Simulation summary

Al$_3$As$_2$P (space group P3m1), +2.4% biaxial strain in the (0001) plane
functional: GW (G₀W₀@PBE)
calculated band gap E$_g$: 1.87 eV

AsCs$_2$HfP (space group Immm)
functional: PBE
calculated band gap E$_g$: 0.00 eV

beta-Ge$_3$N$_4$ (space group P6$_3$/m), started as P63/m
functional: HSE06@PBE
calculated band gap E$_g$: 3.63 eV

Al$_2$CuNi (space group P2/m), -0.5% biaxial strain in the (001) plane
functional: PBE
calculated band gap E$_g$: 0.00 eV